{"compound": "am-HfO2 with a surface OH concentration of 6.7 per nm²", "system": "surface Hf atom (bonded to 6 O, and to N of the adsorbate; 3.2 Å below the adsorbate-free surface's top heavy atom) beside intact adsorbed BuNH2, areal coverage of 0.84 per square nanometer", "method": "r2SCAN+rVV10", "remark": "one small patch, and a learned potential made the glass", "shortest bond length Hf-O [Å]": 2.02, "longest bond length Hf-O [Å]": 2.27, "bond length Hf-N (to the adsorbate) [Å]": 2.44}